First-principles data

- YHfCoGe2 [I-4m2, no. 119]: MACE-MPA-0 (machine-learned potential) (remark: without LO-TO splitting) top optical phonon 220 cm⁻¹
- LaYAl2 [Amm2, no. 38]: DFT-PBEsol volume 25.4 Å³ per atom
- Ta4CrMn3 [P4/mmm, no. 123]: DFT-PBEsol volume 14.0 Å³ per atom
- L12-ordered Au3Cu, -2% biaxial strain parallel to (110): PET-OMat-S (machine-learned potential) energy relative to the unstrained cell 4.958 meV/atom, mean in-plane stress, positive in tension -2.363 GPa
- Ag3P11 [Cm]: DFT-PBEsol median energy of the optical transitions 3.532 eV
- UAu2 [Cmmm, no. 65], +3% biaxial strain parallel to (001): DFT-PBEsol lattice constant a 4.951 Å, lattice constant b 8.558 Å, lattice constant c 2.859 Å, density 17.32 g/cm³, mean distance to the nearest neighbour 2.854 Å, shortest distance from Au to its first shell of neighbours 2.852 Å
- HgGa4As4S [R3m, no. 160], +1.2% biaxial strain parallel to (10-10): DFT-PBEsol (remark: doubtful: the gap is so narrow that the bands may be crossed or inverted) computed smallest direct gap 0.055 eV
- Ba4BiO6 [R-3c, no. 167], +2.4% (10-10) biaxial strain, out-of-plane dimension fixed: r2SCAN+D3(BJ)-ATM density of states within about 0.4 eV of the Fermi level 0.235 states/eV per atom